{"compound": "alpha-Al2O3", "system": "aluminum-site hafnium (Hf_Al), charge 0, spin 1/2, about C3 symmetry", "method": "PBEsol on HSE06 geometries", "integrated spin density summed over all Al sites [electrons]": 0.10, "integrated spin density summed over all Hf sites [electrons]": 0.51, "integrated spin density summed over all O sites [electrons]": 0.39}